formula  functional  number of nuclear quantum memories per colour centre  T$_{2}$,Ramsey [µs]  spin coherence time T$_{2}$ [ms]
3C-SiC:NV⁻ (2.75% C-13, 1% Si-29) at an applied strain of (+1.5, −0.5, 0)%  Ours   (PBE, 216 sites) and PyCCE  0.466  1.30  1.43